{"formula": "VTiNbS6", "sg": "#8", "case": "uniaxially strained by -2.25% along [010]", "xc": "rev-vdW-DF2", "longest distance from Ti to its first shell of neighbours [Å]": 2.485, "mean transverse strain [%]": 0.548}